Simulation summary

compound & space group & theory & result \\
\hline
Zn2Pd8Zr & C2/m & r²SCAN & electrons per atom (filled shells, Zr 4d) 2.7; band centre from the Fermi level (filled shells, Zr 4d) -3.28 eV; electrons per atom (filled shells, Pd 4d) 9.4; band centre from the Fermi level (filled shells, Pd 4d) -2.90 eV; electrons per atom (filled shells, Zn 3d) 10; band centre from the Fermi level (filled shells, Zn 3d) -7.22 eV \\
CsBS2 & R-3c & r2SCAN+rVV10 & electrons per atom (filled shells, Cs 5p) 6.0; band centre from the valence band top (filled shells, Cs 5p) -7.57 eV; electrons per atom (filled shells, B 2p) 2.3; electrons per atom (filled shells, S 3p) 4.6; band centre from the valence band top (filled shells, S 3p) -2.20 eV \\
Ru2La2Si2B & C2/m & r²SCAN & electrons per atom (filled shells, La 5d) 2.1; band centre from the Fermi level (filled shells, La 5d) -2.46 eV; electrons per atom (filled shells, La 4f) 0.2; band centre from the Fermi level (filled shells, La 4f) -1.97 eV; electrons per atom (filled shells, Ru 4d) 7.4; band centre from the Fermi level (filled shells, Ru 4d) -2.83 eV \\
FePrSi & P4/nmm & r²SCAN & electrons per atom (filled shells, Pr 5d) 2.4; band centre from the Fermi level (filled shells, Pr 5d) -2.09 eV; electrons per atom (filled shells, Fe 3d) 6.8; band centre from the Fermi level (filled shells, Fe 3d) -2.55 eV; electrons per atom (filled shells, Si 3p) 3.1; band centre from the Fermi level (filled shells, Si 3p) -2.86 eV \\